Computed values

crystal, case, theory, shortest I–Ru bond length between adsorbate and surface [angstrom], d_C–H of the adsorbed species [angstrom], adsorbate C–C bond length [angstrom], d_C–I of the adsorbed species [angstrom]
CH3CH2I/Ru(0001) precovered with hfac at a density of 1.3 nm⁻², "1.59 nm² cell, hfac: hexafluoroacetylacetonate", rev-vdW-DF2, 2.70, 1.10, 1.50, 2.27